Simulation summary

Q: What does GGA-PBEsol give for orthorhombic NbMo in Imm2, #44?
A: The average DOS within approximately ±0.2 eV of the Fermi level is 0.607 states/eV per atom.

Task: estimate the rVV10 result for CoSnBi in R-3m.
Answer: average DOS within approximately ±0.2 eV of the Fermi level 0.730 states/eV per atom, Voigt–Reuss–Hill shear modulus 22.66 GPa, VRH Young's modulus 60.50 GPa, C11 108.0 GPa, C12 56.90 GPa and C13 50.19 GPa

Task: estimate the DFT-LDA result for tetragonal Nb₂MnIr₂NiAl₂ in P4̄m2, #115.
Answer: average DOS within approximately ±0.2 eV of the Fermi level 0.617 states/eV per atom

Task: estimate the OFR2 result for tetragonal La₂SnO in P4/nmm, #129.
Answer: average DOS within approximately ±0.2 eV of the Fermi level 0.258 states/eV per atom